Computed values

Task: estimate the HSE result for Tl2PbNiF6 (Pmmn).
Answer: calculated electronic band gap 4.66 eV